Calculated properties

Crystal  Symmetry  Case  Theory  Remark  Result
the gas-phase dissociative ionization e⁻ + SnHI2 → SnHI⁺ + I + 2 e⁻  -  -  ωB97M-V//ωB97X-D3(BJ)  not checked against measurements  minimum energy thermochemically required for the reaction at 0 K 9.99 eV
OH⁻ formation via the gas-phase ion-pair process Ge(OH) + e → OH⁻ + Ge⁺ + e  -  -  r2SCAN-D4//ωB97X-D3(BJ)  not checked against measurements  minimum energy thermochemically required for the reaction at 0 K 10.57 eV
low-density amorphous InGaZnO4 (4.75 g/cm³)  -  Ga atom (bonded to 4 O; 3.72 Å from the defect) at interstitial H (charge +1; as a hydroxyl; nearest metals Ga at 2.4 Å, In at 2.7 Å, Ga at 3.3 Å, Zn at 3.5 Å and Ga at 3.7 Å)  HSE06 on r2SCAN geometries  such values missed their lab check; a learned potential made the glass  ⁷¹Ga quadrupole coupling C_Q (eQV_zz/h) -23.5 MHz
reactant complex of the gas-phase addition MoO2(acac)2 + HCl → MoO(acac)2(OH)Cl  -  singlet; acac: acetylacetonate  ωB97X-D3(BJ)  -  H–Cl distance (bond broken in the reaction) 1.30 Å; Mayer bond index of the H-Cl bond that the reaction cleaves 0.92; Mo–Cl separation for the bond created by the reaction 4.19 Å; MBO(Mo–Cl) for the bond formed during the reaction 0.03; H–O separation for the bond created by the reaction 1.85 Å; MBO(H–O) for the bond formed during the reaction 0.04
Bi2CoHf6  P-62m, #189  cell and coordinates from the r²SCAN meta-GGA  r2SCAN meta-GGA  -  specific Sharvin conductance, (0001) plane 0.722 ×10¹⁵ S/m²; specific Sharvin conductance, (10-10) plane 0.183 ×10¹⁵ S/m²; specific Sharvin conductance, (11-20) plane 0.183 ×10¹⁵ S/m²; specific Sharvin conductance, (10-11) plane 0.642 ×10¹⁵ S/m²
wurtzite-type AlN with zinc substituted on 8.33% and silicon on 8.33% of the cation sites  -  (0001) film, 0% epitaxial strain, one Al40Zn4Si4N48 SQS supercell  GGA-PBEsol  not checked against measurements  cell parameter a 3.109 Å; lattice constant c 4.997 Å
Sc-doped layered hexagonal AlN (16.7% of cation sites, layers held flat)  -  in-plane lattice fixed to that of wurtzite (0001) at -1% biaxial strain, one Al40Sc8N48 special quasirandom structure  r2SCAN+rVV10  not checked against measurements  ΔE relative to the wurtzite film 408.0 meV per formula unit
hydroxylated m-ZrO2(-111) surface (4.5 bridging OH/nm²)  -  reaction C4H9S* + H2 → BuSH + H* at a full inhibitor layer of butanethiol (bound by BuSH + OH* → C4H9S* + H2O; 3.0 per nm²), surface cell area 1.33 nm²  r2SCAN+rVV10  the reference surface relaxed to a lower form; the surface rearranged as it relaxed  zero-point correction to the activation energy measured from the separated reactants 0.10 eV
amorphous phase of Mo3Si  -  melt-and-quench method  GGA-PBEsol  not fully relaxed; a learned potential made the glass  typical Si–Si NN distance 2.71 Å; representative nearest-Mo distance for Si atoms 2.46 Å; typical Mo–Mo NN distance 2.59 Å
As2Se3 glass  -  reaction As-Se + H2O → As-OH + H-Se of one molecule with one As-Se bond, at one 2.4 Å bond picked for a low transition state and for a low product, with the attacked As bonded to 3 Se, and the leaving Se to 2 As at an angle of 86° to the bond, with the molecule beside it, before it reacts  r2SCAN+rVV10  a learned potential made the glass  distance between the attacked As and the leaving Se 2.57 Å; r(As_attacked–O_molecule) 2.02 Å; O–H distance (O from the molecule, H the transferred atom) 1.00 Å; distance between the leaving Se and the transferred H 2.66 Å
unsupported MgO(110) film (NaCl structure, Fm-3m, 9 cation layers)  -  clean slab  r2SCAN+rVV10  not checked against measurements; the k-mesh can miss a band edge  average bulk-based EA of the two surfaces 0.05 eV
amorphous oxide with a metal composition of In:Ga:Zn = 1:1:4  -  O atom (bonded to 1 Ga and 3 Zn; 3.78 Å from the defect) at interstitial H (charge -1; as a hydroxyl; nearest metals Zn at 2.5 Å, Zn at 2.5 Å, Zn at 2.5 Å, Zn at 2.6 Å and Zn at 3.1 Å)  HSE06 on r2SCAN geometries  such values missed their lab check; a learned potential made the glass; metals trap two of the electrons, and in HSE06 such forms are almost never as stable as charge +1  ¹⁷O NMR quadrupolar coupling parameter C_Q 2.44 MHz
Ga2O3  C2/m, #12  isostructural with β-Ga2O3, a > c > b, 104° between a and c, [10-1] tensile strain under uniaxial stress conditions  r2SCAN meta-GGA  past the first instability in r2SCAN  stiffness of the softest long-wavelength acoustic mode at a tensile strain of 10% -2.5 GPa
single gas-phase pair of neutral Ne and Si atoms  -  lowest state identified, atoms colliding head-on, vs. initial relative kinetic energy  scalar-relativistic LDA  not checked against measurements  apsis of the collision at 1 eV 1.749 Å; apsis of the collision at 3 eV 1.495 Å; apsis of the collision at 10 eV 1.220 Å; apsis of the collision at 30 eV 0.995 Å; apsis of the collision at 100 eV 0.769 Å; apsis of the collision at 300 eV 0.554 Å
*CH2CHCHCH2O → *CH2CHCCH2O + *H over Ru(10-11)  -  -  rev-vdW-DF2  not checked against measurements  ΔE of reaction with adsorbates at infinite separation -0.47 eV
interstitial N2 in amorphous In-Zn-O (In:Zn = 1:3)  -  next to a void, where at charge 0 it settles as molecular N2, one N forming a 2.27 Å bond to Zn and the other lacking metal bonds, Fermi level at the bottom of the conduction band, N2 gas as the reference state  r2SCAN meta-GGA  a learned potential made the glass; not checked against measurements; without dispersion; one site in one model  formation energy in charge state 0 1.21 eV
amorphous HfO2 with 6.7 OH/nm²  -  reaction Ru(tmm)(CO)3 → Ru(tmm)(CO)2* + CO (Ru(tmm)(CO)3 = tricarbonyl(trimethylenemethane)ruthenium) at a full inhibitor layer of aniline (bound by aniline + OH* → C6H6N* + H2O; 4.2 per nm²), cell footprint 1.19 nm², gas pressure set to 10 Pa  transition-state theory on optB88-vdW//r2SCAN+rVV10  not checked against measurements; a surface atom is drawn up, over an unknown barrier; from a constrained structure, not a true saddle; one patch of a glass that a learned potential made; with estimated vibrations  Arrhenius activation energy of the surface reaction starting from the adsorbed state at 250 °C 3.31 eV; lg(k/s⁻¹) for the reaction starting from the adsorbed state, 250 °C -18.7; lg of the reactive collision probability at the surface at 250 °C -31.3
amorphous oxide with a metal composition of In:Ga:Zn = 2:2:1  -  Ga atom (bonded to 4 O; to 5 O without the defect; 3.79 Å from the defect) at interstitial H (charge -1; as H on metal; nearest metals Ga at 1.8 Å, In at 1.9 Å, Ga at 2.8 Å, In at 3.1 Å and In at 3.3 Å)  LAK on r2SCAN geometries  such values missed their lab check; a learned potential made the glass; usually not the lowest form at this charge  ⁷¹Ga quadrupole coupling C_Q (eQV_zz/h) 20.4 MHz
amorphous gallium zinc oxide with an atomic Ga:Zn ratio of 5:1  -  O atom (bonded to 3 Ga; 3.87 Å from the defect) (the lower in coupling of 2 such) at an O vacancy holding two H (charge +2; as one H on metal and a hydroxyl; the missing O was bonded to 3 Ga; nearest metals Ga at 1.8 Å, Ga at 1.9 Å, Ga at 2.2 Å, Ga at 3.4 Å and Ga at 3.7 Å)  LAK on r2SCAN geometries  such values missed their lab check; a learned potential made the glass  ¹⁷O NMR quadrupolar coupling parameter C_Q 4.97 MHz
the reaction Mo(CH2CHCHCH2)* + O* → Mo* + CH2CHCH(CH2)O* on Mo(110)  -  -  optB88-vdW//rev-vdW-DF2  this method puts whole depositions too far uphill  ΔE of reaction with adsorbates at infinite separation 1.91 eV
gaseous TiCpH2⁺  -  triplet, rearranged, cation of: (cyclopentadienyl)dihydridotitanium  ωB97X-D3(BJ)  -  Hirshfeld partial charge on titanium 0.65 e; unpaired spin population on titanium from Hirshfeld analysis 1.82
amorphous oxide with a metal composition of In:Ga:Zn = 4:2:3  -  In atom (with a share of the trapped electrons; neighbours O at 2.13, 2.13, 2.22 and 2.31 Å; nearest metal Ga at 2.57 Å; 3.84 Å from the defect) at interstitial H (charge -1; as a hydroxyl; nearest metals Zn at 2.4 Å, Zn at 2.6 Å, Ga at 2.7 Å, In at 2.8 Å and In at 2.8 Å)  r2SCAN ΔSCF  not checked against measurements; a learned potential made the glass; metals trap two of the electrons, and in HSE06 such forms are almost never as stable as charge +1; without the cell's charged background, about 0.2 eV higher per unit of positive charge  In 3d BE shift vs. mean In BE of the defect-free film -0.33 eV
SiHI2 adsorbed on Si-terminated ZrSi2(021) (axes c < a < b)  -  -  rev-vdW-DF2  -  shortest Si_ads–Si_surf distance 2.32 Å; nearest surface Zr distance from adsorbate Si 2.99 Å; nearest surface Zr distance from adsorbate H 2.16 Å; intramolecular I–Si bond length of the adsorbed species 2.47 Å; intramolecular Si–H bond length of the adsorbed species 1.56 Å
F⁻ formation from gaseous IrF3(NH2) by electron-induced ion-pair dissociation, leaving IrF2(NH2)⁺  -  -  PBE0-D3(BJ)//ωB97X-D3(BJ)  not checked against measurements  minimum energy thermochemically required for the reaction at 0 K 9.31 eV
wurtzite AlN  P63mc  Hf on Al's site next to O on N's site, in its lowest form at each charge  HSE06 hybrid DFT  not checked against measurements  V_rel (q = +1, E_F = VBM) 8.5 Å^3; trace of the relaxation volume tensor for q = +1, E_F at the CBM 15.5 Å^3; linear strain dependence of the formation energy under in-plane biaxial tension on (001), defect charge +1, Fermi level pinned at the valence band edge -101 meV/%; dE_f/dε for uniaxial stress ∥ [100] (ε > 0 in tension, q = +1, E_F = E_VBM, min. over orientations) -49 meV/%; formation energy change per unit tensile strain under [100] uniaxial stress, highest value over orientations, q = +1, E_F at the valence band maximum -20 meV/%
a-SiO2 in the dried state (surface concentration of free OH: 1.4/nm²) with Si sites that are strained and exposed  -  MoCl5 adsorbed on a full inhibitor layer of (dimethylamino)trimethylsilane (bound by SiMe3(NMe2) → SiC3H9* + C2H6N*; 0.7 per nm²), surface cell area 1.45 nm²  r2SCAN+rVV10  one patch of a glass that a learned potential made; the slab has a lower form  nearest-neighbour distance from the molecule's Cl to surface H 2.48 Å; vertical distance of the precursor's Mo above the undisturbed layer's highest heavy atom -0.7 Å; sum of the Bader net atomic charges over the adsorbed molecule -0.19 e
amorphous oxide with a metal composition of In:Ga:Zn = 2:1:3  -  Zn atom (bonded to 4 O; 3.96 Å from the defect) at interstitial H (charge +1; as a hydroxyl; nearest metals Zn at 2.3 Å, In at 2.3 Å, Zn at 2.4 Å, Ga at 2.7 Å and Zn at 3.0 Å)  HSE06 on r2SCAN geometries  such values missed their lab check; a learned potential made the glass  C_Q(⁶⁷Zn) 15.5 MHz
gas-phase dissociative ionization e⁻ + B(OMe)2 → B(OMe)⁺ + OCH3 + 2 e⁻  -  -  PBE0-D3(BJ)//ωB97X-D3(BJ)  not checked against measurements  minimum energy thermochemically required for the reaction at 0 K 12.54 eV
amorphous In-Ga oxide (In:Ga = 3:1)  -  O atom (bonded to 1 In and 2 Ga; 3.44 Å from the defect) at an O vacancy holding one H (charge -1; as H on metal; the missing O was bonded to 1 In and 2 Ga; nearest metals Ga at 1.7 Å, Ga at 1.9 Å, In at 2.0 Å, In at 3.2 Å and Ga at 3.2 Å)  r2SCAN meta-GGA  not checked against measurements; a learned potential made the glass; it may ionize in a larger cell; metals trap two of the electrons, and in HSE06 such forms are almost never as stable as charge +1; without the cell's charged background, about 0.2 eV higher per unit of positive charge; with the core hole its sign may differ  initial-state O 1s core-level shift (CLS) from the mean O binding energy in the defect-free film -0.38 eV; initial-state ΔBE(O 1s) vs. the same atom without the defect -0.08 eV
diamond-cubic Ge  Fd-3m  vacancy of Ge, net spin 0 μB at charge 0 and 1 μB at charge -1  DD-r2SCAN  the spin is unsure; depends on the cell's size; such values missed their lab check  E_em for electron capture at q = 0 (vertical, if radiative) 0.47 eV; E_opt (vertical), electron photoionization to the conduction band from charge -1 0.52 eV; classical (Franck-Condon) emission energy for radiative hole capture at charge -1 0.18 eV; optical ionization energy (vertical) for hole detrapping from charge 0 0.24 eV
Si0.5Ge0.5(100)-(2×1), with one H on each dimer atom  -  loss peak (mostly the Ge-H stretch of GeH bonded to Ge and two Si) in the infrared difference spectrum (after less before, reacting groups only, field normal to the surface, 20 cm-1 line width) of the step Si-H* + Hf(NMe2)4 → Si-Hf(NMe2)3* + HNMe2, 1.2 nm² cell  r2SCAN+rVV10  one random arrangement of the alloy; the product may have lower forms  harmonic normal-mode frequency 2066 cm⁻¹
interstitial F in amorphous Ga-Zn oxide (Ga:Zn = 1:5)  -  at a site where it rests at charge -1 as a fluoride ion, with F bonded to Zn at 2.00 Å, Zn at 2.14 Å, Zn at 2.37 Å, Fermi level at the conduction band minimum, against ½F2  DD-PBE0  a learned potential made the glass; not checked against measurements; one site in one model  formation energy in charge state -1 -3.69 eV